formula, symmetry, case, observed, functional, remark, result
Heusler TiPd2Al, Fm-3m, "Sc substituting for Ti, 1 in 8", -, hybrid DFT (HSE06), -, density of electronic states g(E) within roughly 0.4 eV on either side of the Fermi level 0.510 states/eV per atom
L12 Fe3Ge, -, "Zr atom occupying a Fe lattice site (Zr_Fe), 8.33% Zr doping", -, DFT (r2SCAN), -, density of electronic states g(E) within roughly 0.4 eV on either side of the Fermi level 0.481 states/eV per atom; spin polarisation of the electronic states near the Fermi level -22.11 %; total magnetic moment per cell 27.86 μ_B; max. atomic spin moment m_s 2.769 μ_B
WPt2, Immm, -, -, WC, -, density of electronic states g(E) within roughly 0.4 eV on either side of the Fermi level 0.524 states/eV per atom
Hf3AuN, R-3m, "C atom occupying a N lattice site (C_N), site fraction 1/7", -, DFT (PBEsol), -, density of electronic states g(E) within roughly 0.4 eV on either side of the Fermi level 0.536 states/eV per atom
NbMoSe4, -, "neutral Nb vacancy in a sheet, 36-atom cell", -, optB88-vdW, -, density of electronic states g(E) within roughly 0.4 eV on either side of the Fermi level 0.457 states/eV per atom
Ba2SrAg2, P4/mbm, "neutral Sr-on-Ag antisite defect (Sr_Ag), 30 atoms per supercell", -, DFT (PBEsol), -, density of electronic states g(E) within roughly 0.4 eV on either side of the Fermi level 0.879 states/eV per atom
La2RuPd, Fm-3m, "neutral Ru-on-La antisite defect (Ru_La), 32 atoms per supercell", -, TM, -, density of electronic states g(E) within roughly 0.4 eV on either side of the Fermi level 0.719 states/eV per atom
PuNiC2, Amm2, "S substituting for C, 12.5% S", -, DFT (PBEsol), -, density of electronic states g(E) within roughly 0.4 eV on either side of the Fermi level 1.541 states/eV per atom; spin polarisation of the electronic states near the Fermi level 73.44 %; total magnetic moment per cell 20.91 μ_B; max. atomic spin moment m_s 4.542 μ_B
Co4BC, Fdd2, -, -, r2SCAN+rVV10, -, density of electronic states g(E) within roughly 0.4 eV on either side of the Fermi level 0.980 states/eV per atom
fluorite-type PtSn2, Fm-3m, "Ni atom occupying a Pt lattice site (Ni_Pt), site fraction 1/8", -, DFT (r2SCAN), -, density of electronic states g(E) within roughly 0.4 eV on either side of the Fermi level 0.337 states/eV per atom
Ti5C3P2, R-3m, "Si atom occupying a C lattice site (Si_C) (site 1 of 2), site fraction 1/12", -, hybrid DFT (HSE06), -, density of electronic states g(E) within roughly 0.4 eV on either side of the Fermi level 0.308 states/eV per atom
D019 Fe3Sn, P63/mmc, -, "ordered moment = 2.27 μB (D0_19, for Fe, 77 K)", DFT (r2SCAN), -, density of electronic states g(E) within roughly 0.4 eV on either side of the Fermi level 0.522 states/eV per atom; spin polarisation of the electronic states near the Fermi level -37.37 %; max. atomic spin moment m_s 2.748 μ_B
W3Mo2GeSi9, Fmm2, "neutral Mo vacancy, 45-atom cell", -, DFT (PBEsol), -, density of electronic states g(E) within roughly 0.4 eV on either side of the Fermi level 0.145 states/eV per atom
Mg4Ag2Cu, R-3m, "Sn substituting for Mg (11-fold site), 1 in 16", -, r2SCAN+rVV10, -, density of electronic states g(E) within roughly 0.4 eV on either side of the Fermi level 0.306 states/eV per atom
Au3ZnSn3, R-3, -, -, hybrid DFT (HSE06), -, density of electronic states g(E) within roughly 0.4 eV on either side of the Fermi level 0.332 states/eV per atom
fluorite-type AuIn2, -, -, -, OFR2, doubtful, density of electronic states g(E) within roughly 0.4 eV on either side of the Fermi level 0.310 states/eV per atom
Fe6Co2Pt, Immm, -, -, hybrid DFT (HSE06), -, density of electronic states g(E) within roughly 0.4 eV on either side of the Fermi level 0.327 states/eV per atom; spin polarisation of the electronic states near the Fermi level -27.58 %; max. atomic spin moment m_s 3.204 μ_B
NaPd3Si2, Imm2, "neutral vacancy on the Si sublattice (V_Si) (site 2 of 2), 36 atoms per supercell", -, MS-PBEl, -, density of electronic states g(E) within roughly 0.4 eV on either side of the Fermi level 0.281 states/eV per atom
TiCo2Ni3Al4, P4mm, -, -, DFT (r2SCAN), -, density of electronic states g(E) within roughly 0.4 eV on either side of the Fermi level 0.625 states/eV per atom
ScPd6Sb, P4/mmm, -, -, r2SCAN+SOC, -, density of electronic states g(E) within roughly 0.4 eV on either side of the Fermi level 0.397 states/eV per atom
TiV3, Fm-3m, "Hf atom occupying a Ti lattice site (Hf_Ti), site fraction 1/8", -, DFT (r2SCAN), -, density of electronic states g(E) within roughly 0.4 eV on either side of the Fermi level 1.700 states/eV per atom
TaMo4N5, Amm2, "neutral vacancy on the Mo sublattice (V_Mo) (site 4 of 4), 50 atoms per supercell", -, DFT (PBEsol), -, density of electronic states g(E) within roughly 0.4 eV on either side of the Fermi level 0.432 states/eV per atom
Hf6MnAsP, P-6, -, -, PBEsol+SOC, -, density of electronic states g(E) within roughly 0.4 eV on either side of the Fermi level 0.803 states/eV per atom; max. atomic spin moment m_s 0.740 μ_B; magnitude of the largest atomic orbital magnetic moment 0.023 μ_B
Mg3Y3Au2Al, P31m, "Pb atom occupying a Mg lattice site (Pb_Mg), site fraction 1/9", -, DFT-LDA, -, density of electronic states g(E) within roughly 0.4 eV on either side of the Fermi level 0.553 states/eV per atom
ScHf2Rh4Zn, R-3m, "Cd atom occupying a Zn lattice site (Cd_Zn), site fraction 1/4", -, DFT (r2SCAN), -, density of electronic states g(E) within roughly 0.4 eV on either side of the Fermi level 0.524 states/eV per atom
Y4C2Te, P21/m, -, -, DFT (PBEsol), -, density of electronic states g(E) within roughly 0.4 eV on either side of the Fermi level 0.517 states/eV per atom
Ga4SiGeO2, C2, -, -, DFT (r2SCAN), -, density of electronic states g(E) within roughly 0.4 eV on either side of the Fermi level 0.095 states/eV per atom; excess enthalpy over a mechanical mixture of I-42d Ga2SiO and I-42d Ga2GeO 0.433 meV/atom
MgLa2Pd3As4, C222, "Ag substituting for Pd (4-fold site), 1 in 9", -, hybrid DFT (HSE06), -, density of electronic states g(E) within roughly 0.4 eV on either side of the Fermi level 0.196 states/eV per atom
Mg3RhZn8, R3m, -, -, DFT (PBEsol), doubtful, density of electronic states g(E) within roughly 0.4 eV on either side of the Fermi level 0.227 states/eV per atom
Y3Co7Si2, C2/m, -, -, DFT (r2SCAN), -, density of electronic states g(E) within roughly 0.4 eV on either side of the Fermi level 0.696 states/eV per atom; spin polarisation of the electronic states near the Fermi level -30.25 %; max. atomic spin moment m_s 1.762 μ_B
1T-NbS2, P-3m1, "Pt substituting for Nb, 1 in 9", -, rVV10, -, density of electronic states g(E) within roughly 0.4 eV on either side of the Fermi level 0.522 states/eV per atom
Ta3WS7Se, Cm, "neutral N at an interstitial site (N_i), 36 atoms per supercell", -, r2SCAN+rVV10, -, density of electronic states g(E) within roughly 0.4 eV on either side of the Fermi level 0.411 states/eV per atom